DFT results

Q: What does RPBE on rescaled r2SCAN geometries give for a single O atom inserted into amorphous Ni60Nb40 (single-cell result, most stable binding site, local environment Nb 2.07, 2.07, 2.10, 2.27, 2.45 Å, without zero-point energy) (remark: not checked against measurements; a learned potential made the glass)?
A: The solution energy at the most stable site (per atom, from triplet O2 gas) is -2.99 eV.

Task: estimate the RPBE on rescaled r2SCAN geometries result for a single He atom inserted into amorphous TiN (not ZPE-corrected, mean across cells) (remark: not checked against measurements; a learned potential made the glass).
Answer: solution energy at the most stable site (per atom, from He gas) 1.03 eV

Q: What does PBEsol on rescaled r2SCAN geometries give for a single H atom inserted into amorphous W4N (one cell, deepest site, neighbors: W (1.89 Å), W (1.90 Å), W (1.94 Å), ZPE excluded) (remark: not checked against measurements; a learned potential made the glass)?
A: The solution energy at the most stable site (per atom, from H2 gas) is -0.32 eV.

Q: What does r²SCAN give for a single B atom inserted into amorphous Ru50Ta50 (not ZPE-corrected, mean across cells) (remark: not checked against measurements; a learned potential made the glass)?
A: The solution energy at the most stable site (per atom, from α-rhombohedral B) is -1.30 eV.

Q: What does PBEsol on rescaled r2SCAN geometries give for a single O atom inserted into amorphous W39Si23N38 (not ZPE-corrected, mean across cells) (remark: not checked against measurements; a most stable site has a host atom moved to another place, and a lower one may have been missed; a site's energy may be too low, if the glass itself settled; a cell of the glass isn't fully settled; a learned potential made the glass)?
A: The solution energy at the most stable site (per atom, from triplet O2 gas) is -3.73 eV.

Task: estimate the r²SCAN result for a single Cl atom inserted into amorphous TiSi (not ZPE-corrected, mean across cells) (remark: not checked against measurements; a site's energy may be too low, if the glass itself settled; a most stable site has a host atom moved to another place, and a lower one may have been missed; a learned potential made the glass).
Answer: solution energy at the most stable site (per atom, from Cl2 gas) -0.50 eV

Q: What does r²SCAN give for a single C atom inserted into amorphous WN (one periodic cell, energetically preferred site, d(W) = 2.04, 2.11, 2.17, 2.23, 2.25, 2.31 Å, ZPE-uncorrected) (remark: not checked against measurements; a cell of the glass isn't fully settled; a most stable site has a host atom moved to another place, and a lower one may have been missed; a learned potential made the glass)?
A: The solution energy at the most stable site (per atom, from diamond) is -0.19 eV.

Task: estimate the r²SCAN result for a single Br atom inserted into amorphous Ti42Si8N50 (in one cell, at the most stable site, with nearby atoms Ti 2.49, Ti 2.55, Ti 2.71, Ti 2.72, Si 2.75, N 2.78 Å away, without zero-point energy) (remark: not checked against measurements; the glass itself settled at a site, which makes this unsure; a most stable site has a host atom moved to another place, and a lower one may have been missed; a learned potential made the glass).
Answer: solution energy at the most stable site (per atom, from Br2 gas) -1.03 eV

Q: What does r²SCAN give for a single O atom inserted into amorphous Ta50N32O18 (not ZPE-corrected, lowest-energy site of one cell, surrounding Ta atoms at 2.10, 2.12, 2.16 and 2.18 Å) (remark: not checked against measurements; the glass itself settled at a site, which makes this unsure; a most stable site has a host atom moved to another place, and a lower one may have been missed; a learned potential made the glass)?
A: The solution energy at the most stable site (per atom, from triplet O2 gas) is -4.50 eV.

Q: What does RPBE on rescaled r2SCAN geometries give for an extra B atom in amorphous Ta2N (in one cell, at the most stable site, with nearby atoms Ta 2.30, Ta 2.40, Ta 2.43, Ta 2.43, Ta 2.46, Ta 2.47, Ta 2.48, Ta 2.83 Å away, without zero-point energy) (remark: not checked against measurements; a most stable site has a host atom moved to another place, and a lower one may have been missed; a learned potential made the glass)?
A: The solution energy at the most stable site (per atom, from α-rhombohedral B) is -1.11 eV.

Q: What does PBEsol on rescaled r2SCAN geometries give for a single F atom inserted into amorphous W4N (one cell, deepest site, neighbors: W (2.08 Å), W (2.10 Å), W (2.24 Å), ZPE excluded) (remark: not checked against measurements; the glass itself settled at a site, which makes this unsure; a most stable site has a host atom moved to another place, and a lower one may have been missed; a learned potential made the glass)?
A: The solution energy at the most stable site (per atom, from F2 gas) is -1.82 eV.

Q: What does RPBE on rescaled r2SCAN geometries give for a single C atom inserted into amorphous Al60Ti40 (in one cell, at the most stable site, with nearby atoms Ti 2.00, Ti 2.03, Al 2.14, Ti 2.15, Ti 2.18, Ti 2.25 Å away, without zero-point energy) (remark: not checked against measurements; a learned potential made the glass)?
A: The solution energy at the most stable site (per atom, from diamond) is -0.96 eV.